{"formula": "Y₂TiCu₆", "sg": "P6/mmm, no. 191", "xc": "PBEsol", "formation enthalpy [eV/atom]": -0.07}